[HSEsol] HfGe2BiO8 (I-4m2), (100) surface, 6.8 Å film (remark: doubtful: it includes the strain energy of another functional's geometry): E_surf = 0.83 J/m²
[r²SCAN] Ba3Pd2Ag7 (R-3m): lattice parameter a = 5.808 Å, unit-cell parameter c = 28.73 Å, D_calc = 8.189 g/cm3, mean NN distance = 2.964 Å, shortest interatomic distance = 2.796 Å